Computed values

cubic Y₂O₃, Si–Si complex (Si_Y–Si_Y), charge +2, C1 symmetry, local vibrational mode: the 2nd highest of 8 | HSE06 at r2SCAN's lattice (remark: its lab check passed, but had no case like this) | mode frequency (harmonic) 828 cm⁻¹
2H-MoS₂ (space group P6₃/mmc), Re–C complex (Re_Mo–C_S), 2H polytype, at the measured lattice, charge 0, Cs symmetry, local vibrational mode: the 2nd highest of 3 | RPBE | mode frequency (harmonic) 589 cm⁻¹